First-principles data

r²SCAN gives Ni2RhPtGe2 (P4mm) a Bader partial charge averaged over Ni sites of -0.02 e, a Bader partial charge averaged over Rh sites of -0.20 e, a Bader partial charge averaged over Pt sites of -0.53 e and a Bader partial charge averaged over Ge sites of 0.38 e.
r2SCAN+U predicts that BiNiIrO6 (P4_2nm, tetragonal) has a Bader partial charge averaged over Bi sites of 2.50 e, a Bader partial charge averaged over Ni sites of 1.42 e, a Bader partial charge averaged over Ir sites of 2.16 e and a Bader partial charge averaged over O sites of -1.01 e.
r²SCAN gives BaLaPt2 (P4/mmm, tetragonal) a Bader partial charge averaged over Ba sites of 1.23 e, a Bader partial charge averaged over La sites of 1.54 e and a Bader partial charge averaged over Pt sites of -1.38 e.
r²SCAN gives InSn2 (C2/m, monoclinic) a Bader partial charge averaged over In sites of 0.07 e and a Bader partial charge averaged over Sn sites of -0.04 e.
r2SCAN+U gives Sc3TiO6 (P-1, triclinic) a Bader partial charge averaged over Sc sites of 2.09 e, a Bader partial charge averaged over Ti sites of 2.05 e and a Bader partial charge averaged over O sites of -1.39 e.
r2SCAN+rVV10 gives Rb2TlAlAs2 (Ibam, orthorhombic) a Bader partial charge averaged over Rb sites of 0.74 e, a Bader partial charge averaged over Tl sites of 0.20 e, a Bader partial charge averaged over Al sites of 1.91 e and a Bader partial charge averaged over As sites of -1.79 e.
r2SCAN+U gives SrInUBr6 (P-31c, trigonal) a Bader partial charge averaged over Sr sites of 1.60 e, a Bader partial charge averaged over In sites of 0.79 e, a Bader partial charge averaged over U sites of 2.03 e and a Bader partial charge averaged over Br sites of -0.74 e.
r2SCAN+U gives YAcPuO6 (P-31c, trigonal) a Bader partial charge averaged over Y sites of 2.22 e, a Bader partial charge averaged over Ac sites of 2.39 e, a Bader partial charge averaged over Pu sites of 2.66 e and a Bader partial charge averaged over O sites of -1.21 e.
r²SCAN predicts that Ca2Pt2Si (Fdd2, orthorhombic) has a Bader partial charge averaged over Ca sites of 1.40 e, a Bader partial charge averaged over Pt sites of -1.60 e and a Bader partial charge averaged over Si sites of 0.40 e.
r²SCAN gives Y3Ge5 (P-62c) a Bader partial charge averaged over Y sites of 1.62 e and a Bader partial charge averaged over Ge sites of -0.97 e.
r²SCAN gives Nb2As (Pnma, orthorhombic) a Bader partial charge averaged over Nb sites of 0.72 e and a Bader partial charge averaged over As sites of -1.43 e.
r²SCAN predicts that Sc8Fe2In (Imm2, orthorhombic) has a Bader partial charge averaged over Sc sites of 1.16 e, a Bader partial charge averaged over Fe sites of -3.31 e and a Bader partial charge averaged over In sites of -2.66 e.
r²SCAN predicts that HfNb2Mo (P4/mmm, tetragonal) has a Bader partial charge averaged over Hf sites of 0.64 e, a Bader partial charge averaged over Nb sites of 0.00 e and a Bader partial charge averaged over Mo sites of -0.64 e.
r2SCAN+U gives Cs5PuO6 (C2/m) a Bader partial charge averaged over Cs sites of 0.83 e, a Bader partial charge averaged over Pu sites of 2.70 e and a Bader partial charge averaged over O sites of -1.14 e.
r2SCAN+rVV10 predicts that Zn2AlSb(OH)12 (P-3) has a Bader partial charge averaged over Zn sites of 1.40 e, a Bader partial charge averaged over Al sites of 2.59 e, a Bader partial charge averaged over Sb sites of 3.14 e, a Bader partial charge averaged over O sites of -1.34 e and a Bader partial charge averaged over H sites of 0.62 e.
r2SCAN+rVV10 predicts that SnGe2Te3 (Immm, orthorhombic) has a Bader partial charge averaged over Sn sites of 0.69 e, a Bader partial charge averaged over Ge sites of 0.44 e and a Bader partial charge averaged over Te sites of -0.52 e.
r²SCAN predicts that YTh2B6C3 (P6/mmm, hexagonal) has a Bader partial charge averaged over Y sites of 1.67 e, a Bader partial charge averaged over Th sites of 2.08 e, a Bader partial charge averaged over B sites of 0.27 e and a Bader partial charge averaged over C sites of -2.48 e.
r²SCAN predicts that copper disulfide (CuS2) (R-3m, rhombohedral) has a Bader partial charge averaged over Cu sites of 0.67 e and a Bader partial charge averaged over S sites of -0.34 e.
r²SCAN predicts that Pt2AgSi4 (R-3m, rhombohedral) has a Bader partial charge averaged over Pt sites of -1.96 e, a Bader partial charge averaged over Ag sites of 0.04 e and a Bader partial charge averaged over Si sites of 0.97 e.
r²SCAN gives ScZnAl (P-6m2, hexagonal) a Bader partial charge averaged over Sc sites of 1.43 e, a Bader partial charge averaged over Zn sites of -1.64 e and a Bader partial charge averaged over Al sites of 0.21 e.
r2SCAN+rVV10 gives Cd(XeF2)(BF4)2 (P2_1/c, monoclinic) a Bader partial charge averaged over Cd sites of 1.62 e, a Bader partial charge averaged over B sites of 2.52 e, a Bader partial charge averaged over Xe sites of 1.27 e and a Bader partial charge averaged over F sites of -0.79 e.
r²SCAN gives WFe14Al (P4/mmm, tetragonal) a Bader partial charge averaged over W sites of 0.20 e, a Bader partial charge averaged over Fe sites of -0.11 e and a Bader partial charge averaged over Al sites of 1.33 e.
r2SCAN+rVV10 gives C3H10CdCl3N (Pnma, orthorhombic) a Bader partial charge averaged over N sites of -1.09 e, a Bader partial charge averaged over H sites of 0.12 e, a Bader partial charge averaged over Cd sites of 1.21 e, a Bader partial charge averaged over C sites of 0.24 e and a Bader partial charge averaged over Cl sites of -0.68 e.
r²SCAN gives BaMg2IrIn (P4/mmm, tetragonal) a Bader partial charge averaged over Ba sites of 1.11 e, a Bader partial charge averaged over Mg sites of 1.31 e, a Bader partial charge averaged over Ir sites of -3.57 e and a Bader partial charge averaged over In sites of -0.15 e.
r²SCAN gives CsSrRhF6 (Imma, orthorhombic) a Bader partial charge averaged over Cs sites of 0.94 e, a Bader partial charge averaged over Sr sites of 1.73 e, a Bader partial charge averaged over Rh sites of 1.67 e and a Bader partial charge averaged over F sites of -0.72 e.
r²SCAN predicts that La3Pt4In2Ge2 (P-3m1, trigonal) has a Bader partial charge averaged over La sites of 1.63 e, a Bader partial charge averaged over Pt sites of -1.34 e, a Bader partial charge averaged over In sites of 0.56 e and a Bader partial charge averaged over Ge sites of -0.34 e.
r²SCAN predicts that CaCo2In3 (Cmcm, orthorhombic) has a Bader partial charge averaged over Ca sites of 1.32 e, a Bader partial charge averaged over Co sites of -0.41 e and a Bader partial charge averaged over In sites of -0.17 e.
r²SCAN gives Hf3Mo3AsP2 (P-62m) a Bader partial charge averaged over Hf sites of 1.56 e, a Bader partial charge averaged over Mo sites of -0.11 e, a Bader partial charge averaged over As sites of -1.14 e and a Bader partial charge averaged over P sites of -1.61 e.
r2SCAN+rVV10 gives InPa2Se6 (C2/m, monoclinic) a Bader partial charge averaged over In sites of 1.18 e, a Bader partial charge averaged over Pa sites of 2.11 e and a Bader partial charge averaged over Se sites of -0.90 e.
r²SCAN predicts that La2MgNi4Sn3 (P-4m2, tetragonal) has a Bader partial charge averaged over La sites of 1.50 e, a Bader partial charge averaged over Mg sites of 1.45 e, a Bader partial charge averaged over Ni sites of -0.83 e and a Bader partial charge averaged over Sn sites of -0.38 e.
r²SCAN predicts that SrAs2O6 (P6_3/mcm, hexagonal) has a Bader partial charge averaged over Sr sites of 1.71 e, a Bader partial charge averaged over As sites of 2.87 e and a Bader partial charge averaged over O sites of -1.24 e.
r2SCAN+U gives Sr3Fe2SnO9 (P-3m1, trigonal) a Bader partial charge averaged over Sr sites of 1.64 e, a Bader partial charge averaged over Fe sites of 1.98 e, a Bader partial charge averaged over Sn sites of 2.58 e and a Bader partial charge averaged over O sites of -1.27 e.